Computed values

## gas-phase oxidative addition CuCp + HCl → CuHCpCl
ωB97X-D3(BJ) results
entropy of activation along the spin-triplet route from free reactants at 298 K (1 bar standard state): -102.2 J/(mol K)
ZPE(TS) − ZPE(separated reactants) for the triplet channel: -8.9 kJ/mol

## the gas-phase ligand exchange SiH(CH2CH3)(CH3)2 + Zn(C2H5)2 → SiH(CH2CH3)2(CH3) + Zn(C2H5)(CH3)
ωB97X-D3(BJ) results
entropy of activation at 298 K and 1 bar (singlet pathway, from separated reactants): -215.1 J/(mol K)
ZPE contribution to ΔH‡ relative to the separated reactants on the singlet surface: 4.0 kJ/mol

## gas-phase protolysis MoCp2Cl2 + HCOOH → Mo(HCOO)CpCl2 + CpH
ωB97X-D3(BJ) results
entropy of activation at 298 K and 1 bar (singlet pathway, from separated reactants): -197.4 J/(mol K)
ZPE contribution to ΔH‡ relative to the separated reactants on the singlet surface: -9.7 kJ/mol

## gas-phase oxidative insertion of Rh(Me-amd)(CO) into HF to form RhH(Me-amd)F(CO), Me-amd: N,N'-dimethylacetamidinate
ωB97X-D3(BJ) results
entropy of activation at 298 K and 1 bar (singlet pathway, from separated reactants): -146.2 J/(mol K)
ZPE contribution to ΔH‡ relative to the separated reactants on the singlet surface: -1.8 kJ/mol

## gas-phase oxidative addition of CH₃CH₂I to Ni(PF₃)₃ to form Ni(C₂H₅)I(PF₃)₃
ωB97X-D3(BJ) results
entropy of activation at 298 K and 1 bar (singlet pathway, from separated reactants): -185.9 J/(mol K)
ZPE contribution to ΔH‡ relative to the separated reactants on the singlet surface: 0.5 kJ/mol

## gas-phase silylation Sc(Me-amd)Cp2 + SiH4 → Sc(Me-amd)(SiH3)Cp + CpH, Me-amd: N,N'-dimethylacetamidinate
ωB97X-D3(BJ) results
entropy of activation at 298 K and 1 bar (singlet pathway, from separated reactants): -162.2 J/(mol K)
ZPE contribution to ΔH‡ relative to the separated reactants on the singlet surface: 4.4 kJ/mol

## gas-phase ligand exchange Ti(CH3)2Cp2 + AlCl3 → Ti(CH3)Cp2Cl + Al(CH3)Cl2
ωB97X-D3(BJ) results
entropy of activation at 298 K and 1 bar (singlet pathway, from separated reactants): -190.8 J/(mol K)
ZPE contribution to ΔH‡ relative to the separated reactants on the singlet surface: 8.0 kJ/mol

## gas-phase protolysis Pt(MeCp)(CH3)2(NH2) + NH3 → Pt(MeCp)(CH3)(NH2)2 + CH4
ωB97X-D3(BJ) results
entropy of activation at 298 K and 1 bar (singlet pathway, from separated reactants): -155.9 J/(mol K)
ZPE contribution to ΔH‡ relative to the separated reactants on the singlet surface: -6.3 kJ/mol

## gas-phase ligand-exchange reaction BBr(CH₃)₂ + Al(CH₃)₃ → B(CH₃)₃ + Al(CH₃)₂Br
ωB97X-D3(BJ) results
entropy of activation at 298 K and 1 bar (singlet pathway, from separated reactants): -195.2 J/(mol K)
ZPE contribution to ΔH‡ relative to the separated reactants on the singlet surface: 8.2 kJ/mol

## gas-phase oxidative insertion of Rh(Me-amd)(CO)₂ into CH₄ to form RhH(Me-amd)(CH₃)(CO)₂, Me-amd: N,N'-dimethylacetamidinate
ωB97X-D3(BJ) results
entropy of activation at 298 K and 1 bar (singlet pathway, from separated reactants): -129.9 J/(mol K)
ZPE contribution to ΔH‡ relative to the separated reactants on the singlet surface: -4.2 kJ/mol

## abstraction reaction HfF₄ + GeH₃ → HfF₃ + GeH₃F in the gas phase
ωB97X-D3(BJ) results
doublet TS entropy relative to isolated reactants (T = 298 K, p = 1 bar): -134.0 J/(mol K)
zero-point vibrational energy contribution to the enthalpy of activation from separated reactants along the doublet path: 9.2 kJ/mol

## gas-phase oxidative addition of N₂H₄ to IrCl₃ to form Ir(NH₂)₂Cl₃
ωB97X-D3(BJ) results
entropy of activation along the spin-triplet route from free reactants at 298 K (1 bar standard state): -184.8 J/(mol K)
ZPE(TS) − ZPE(separated reactants) for the triplet channel: -2.2 kJ/mol